First-principles data

formula, symmetry, system, theory, effective mass of electrons [m₀]
CSi2O6, #21, -, DFT-PBEsol, 0.54
HgZn3S4, #156, ε_biax = +1.5% in the (0001) plane, DFT-PBE, 0.12